First-principles data

Crystal; Space group; Functional; Volume per atom [Å³/atom]
Ba5Lu2Hf5O18; Pm; HSE06; 14.3
Hf₂Ni₂₁Be₆; Fm-3m, cubic; r²SCAN; 10.5